First-principles data

compound; system; method; remark; result
F interstitial in amorphous In-Zn-O (In:Zn = 1:2); per-site values, averaged; DD-PBE0; "a learned potential made the glass; not checked against measurements; a lower hop is often missed; one hop doesn't show how mobile it is"; minimum migration barrier for a single F hop in the -1 charge state 0.98 eV
interstitial H in amorphous In-Ga-Sn oxide (In:Ga:Sn = 4:1:1); mean over 3 sites with 1 In + 1 Sn around the hydroxyl's O; HSE06; "a learned potential made the glass; not checked against measurements"; minimum one-hop energy barrier, proton to another O atom, q = +1 0.74 eV